- OsSbSe (010) surface in No. 14, 9.5 Å slab: PBE (remark: doubtful: it includes the strain energy of another functional's geometry) surface energy per unit area 1.16 J/m^2
- FeB-type NiY (010) surface, 4.1 Å slab: PBEsol surface energy per unit area 1.37 J/m^2